Computed values

an As vacancy with added 2 H near the interface of Al2O3 on cation-terminated In0.5Ga0.5As(001), 2.0 Å into the In0.5Ga0.5As from interface 1, the upper cation-terminated (001) face of In0.5Ga0.5As against Al2O3; r2SCAN meta-GGA (remark: one site in one model; a metastable level in HSE06; the passivant doesn't stay bonded at the defect; includes a wider rearrangement of the stack; its depth differs with its charge; the same calculation in HSE06 missed its lab check); transition level above valence band of In0.5Ga0.5As (+3/+2) 0.18 eV
H_i near the interface of In0.5Ga0.5As grown pseudomorphically on InP(001), 1.1 Å into InP from interface 1, charge +1 configuration bonded to 1 P, charge -1 configuration bonded to 2 In; HSE06 hybrid DFT (remark: one site in one model; a metastable level; this method missed its lab check); transition level above valence band of In0.5Ga0.5As (0/-1) 0.51 eV; transition level below conduction band of In0.5Ga0.5As (0/-1) 0.01 eV; transition level above valence band of InP (0/-1) 0.97 eV; transition level below conduction band of InP (0/-1) 0.35 eV